compound & symmetry & system & method & remark & result \\
\hline
indium gallium zinc oxide (ZnInGaO₄) & R3m, No. 160 & Gd_Zn center, ordered cell, q = +1, no phonon-electron scattering, n_def = 1e20 cm⁻³, isotropic average & PBEsol (partly with r2SCAN force constants) + T-matrix and Boltzmann transport & the same calculation in r2SCAN missed its lab check on dopants that give free carriers; the defect's scattering is probably a little low; the real, disordered material conducts heat much less well & κL (300 K, defect IFC perturbation only) 18.5 W/m-K \\
beta-gallium(III) oxide & - & Se_O center, off-site Se on a threefold O site with two octahedral Ga neighbors, q = +2, no phonon scattering by free carriers, averaged over crystal directions & HSE06 (partly with r2SCAN force constants) + T-matrix and Boltzmann transport & the same calculation in r2SCAN missed its lab check on dopants that give free carriers; the defect's scattering is probably a little low & kL (300 K, defect conc. 1e17 cm⁻³) 16.2 W/m-K; kL (300 K, defect conc. 1e18 cm⁻³) 16.2 W/m-K; lattice heat conductivity for 1 × 10¹⁹ defects per cubic centimeter at 300 K 15.5 W/m-K; lattice thermal conductivity at 300 K for a defect concentration of 1 × 10²⁰ cm⁻³ 12.0 W/m-K; phonon thermal conductivity at 300 K and a defect density of 1 × 10²¹ cm⁻³ 6.02 W/m-K \\
3C-silicon carbide & - & Crᵢ center, q = +1, 5 unpaired spins, without phonon-carrier scattering & r2SCAN + T-matrix and Boltzmann transport & this method missed its lab check on dopants that give free carriers; the defect's scattering is probably a little low; leaves out scattering by the defect's spin or reorientation; may not be converged in the phonon mesh; rough, as it's largely extrapolated to long waves & phonon thermal conductivity at 300 K and a defect density of 1 × 10²¹ cm⁻³ 91.4 W/m-K \\